{"formula": "CdPbSSe", "sg": "R3m", "case": "(0001) biaxial strain, ε = +0.8%", "xc": "CHGNet 0.3.0 (machine-learned potential)", "mean atomic volume [Å^3/atom]": 25.4}
{"formula": "Al₄AsN₃", "sg": "Cm", "xc": "PBEsol", "enthalpy of formation [eV atom⁻¹]": -0.88}
{"formula": "WGeSi", "sg": "I4mm", "case": "at 12 GPa", "xc": "PBEsol", "density of states within about 0.2 eV of the Fermi energy [states/eV per atom]": 0.131}
{"formula": "FeNiB", "sg": "Fmmm", "xc": "PBEsol", "density of states within about 0.2 eV of the Fermi energy [states/eV per atom]": 0.847, "spin polarisation near the Fermi level [%]": -7.40, "maximum site-projected spin moment [Bohr magnetons]": 1.592}